Computed values

crystal	case	functional	product-state bond length of the newly formed C–C bond [Å]
otherwise hydrogen-terminated 4H-SiC(0001) surface with steps one bilayer high	reaction C2H2(g) → C2H2* (addition to dangling bonds; one C atom bonds to the bare site) at a bare C atom at a step's edge, neighbouring C capped by H, 2.62 nm² simulation cell	r2SCAN+rVV10	1.53